When a 5-atom Zn nanocluster on W(110) with O occupying threefold hollows in a (2×1) superstructure at 50% of a monolayer (lowest form found, unreacted with the surface) is calculated with r²SCAN+rVV10 (remark: this method missed its lab check; a larger cell may hold a lower, longer shape; the flat form isn't level), the per-atom dissociation energy of the supported cluster into isolated adatoms is 0.24 eV, the energy cost of splitting off one atom as an isolated adatom is 0.48 eV, the E/atom above the bulk metal is 0.32 eV, the average binding energy per atom of the supported cluster, free-atom reference (positive = bound) is 1.37 eV and the splitting energy into 3-atom + 2-atom adsorbed clusters is 0.03 eV.